baddeleyite (ZrO$_2$), Al dopant on a Zr site paired with a Sc dopant on a Zr site, charge -1, spin 1/2, about C1 symmetry, nucleus: Zr with 7 O at 2.06 to 2.31 Å, 4.01 Å from the atom with the most spin; PBEsol on HSE06 geometries (remark: this charge is never the stable one; the isotropic part is numerically unsure by about 3 MHz; the isotropic part lacks core polarization); ⁹¹Zr Fermi contact term A$_{iso}$ -0.24 MHz